Formula & Symmetry & Functional & Result \\
\hline
Cs2Pa2S5 (cesium protactinium sulfide) & Cmce & r²SCAN+rVV10 & hole mass (along b) 3.0 m_e; hole mass (along c) 3.1 m_e \\
Ni2MnSbO6 & P1 & r²SCAN+U & hole mass (at 21° from [1−10]) 2.2 m_e; hole mass (at 5° from [11−1]) 4.9 m_e; hole mass (at 22° from c) 6.4 m_e \\
CaZn2WN4 (calcium zinc tungsten nitride) & Pmn21 & r2SCAN & hole mass (along b) 0.84 m_e; hole mass (along a) 2.1 m_e; hole mass (along c) 3.2 m_e \\
K2CoS2 (potassium cobalt sulfide) & Ibam & r²SCAN+rVV10 & hole mass (along c) 1.3 m_e; hole mass (along a) 40 m_e \\
calcium pyroborate & P-1 & r2SCAN & hole mass (at 7° from [1−11]) 2.2 m_e; hole mass (at 5° from [011]) 4.7 m_e; hole mass (at 28° from the normal to the bc plane) 42 m_e \\
CsDyZnS3 (cesium dysprosium zinc sulfide) & Cmcm & r²SCAN+rVV10 & hole mass (along a) 0.36 m_e; hole mass (along c) 3.0 m_e; hole mass (along b) 6.5 m_e \\
C4N2S2BrCl & Pnma & r²SCAN+rVV10 & hole mass (along b) 2.4 m_e; hole mass (along c) 2.5 m_e; hole mass (along a) 3.1 m_e \\
Ac2SeF4 & R-3m & r2SCAN & hole mass (in the ab plane) 1.2 m_e \\
Ba3Mg2Cu2P4 (barium magnesium copper phosphide) & P-3m1 & r2SCAN & hole mass (in the ab plane) 0.26 m_e; hole mass (along c) 37 m_e \\
K2GeSe2S & P-1 & r²SCAN+rVV10 & hole mass (at 8° from a) 2.5 m_e; hole mass (at 7° from the normal to the ab plane) 5.1 m_e; hole mass (at 8° from the normal to the ac plane) 8.5 m_e \\
ZnV3(P2O7)2 & P21/c & r²SCAN+U & hole mass (at 8° from c) 22 m_e \\
Na2Al(OH)4Cl & P4/nmm & r2SCAN & hole mass (in the ab plane) 2.9 m_e; hole mass (along c) 26 m_e \\
C6H14Cl2N8Sn & P21/c & r²SCAN+rVV10 & hole mass (along b) 2.9 m_e; hole mass (at 20° from c) 12 m_e; hole mass (at 20° from the normal to the bc plane) 25 m_e \\
CuBe2GaSe4 (copper beryllium gallium selenide) & I-42m & r2SCAN & hole mass (in the ab plane) 0.67 m_e; hole mass (along c) 0.83 m_e \\
TlWBr3Cl3 & Cm & r²SCAN+U+rVV10 & hole mass (along a) 1.0 m_e; hole mass (along b) 2.5 m_e; hole mass (normal to the ab plane) 3.2 m_e \\
Rb2Cu(O2)Cl4 & I4/mmm & r²SCAN+rVV10 & hole mass (in the ab plane) 5.7 m_e \\
AgScI4 & P2/m & r²SCAN+rVV10 & hole mass (along b) 0.37 m_e; hole mass (at 9° from the normal to the ab plane) 1.3 m_e; hole mass (at 9° from a) 3.0 m_e \\
Na3YBi2S6 & C2/m & r2SCAN & hole mass (at 2° from a) 0.39 m_e; hole mass (along b) 0.81 m_e; hole mass (at 2° from the normal to the ab plane) 2.1 m_e \\
Cs2NaIrF6 (cesium sodium iridium fluoride) & R-3m & r2SCAN & hole mass (in the ab plane) 26 m_e \\
KY2AgS4 (potassium yttrium silver sulfide) & Cmcm & r2SCAN & hole mass (along a) 0.39 m_e; hole mass (along c) 1.5 m_e; hole mass (along b) 6.6 m_e \\
RbSr2USe5 (rubidium strontium uranium selenide) & Immm & r²SCAN+rVV10 & hole mass (along b) 0.39 m_e; hole mass (along c) 2.8 m_e; hole mass (along a) 12 m_e \\
TmMoO4 (thulium molybdenum oxide) & C2/c & r²SCAN+U & hole mass (at 11° from c) 3.0 m_e; hole mass (at 11° from the normal to the bc plane) 18 m_e; hole mass (along b) 29 m_e \\
RbCrUO6(OH)·H2O & P21/c & r2SCAN & hole mass (at 9° from a) 19 m_e; hole mass (along b) 21 m_e; hole mass (at 9° from the normal to the ab plane) 24 m_e \\
Mn3SnO6 & Pc & r²SCAN+U & hole mass (along b) 2.3 m_e; hole mass (at 5° from a) 21 m_e \\